Simulation summary

According to HSE06+D3(BJ), TaTe2 [Fmm2] has a density of states within about 0.2 eV of the Fermi level of 0.644 states/eV per atom and a mean Fermi velocity of 3.697 10⁵ m/s.
According to LDA, K₂MgCoH₆ [P-3m1, trigonal] has a density of states within about 0.2 eV of the Fermi level of 0.296 states/eV per atom.
According to vdW-DF2, SnC [Imm2, orthorhombic] has a density of states within about 0.2 eV of the Fermi level of 0.236 states/eV per atom.
According to AM05, Ta2Ge [I4/mmm] (on the lattice of Ta2Sn) has a density of states within about 0.2 eV of the Fermi level of 0.486 states/eV per atom and a mean Fermi velocity of 5.093 10⁵ m/s.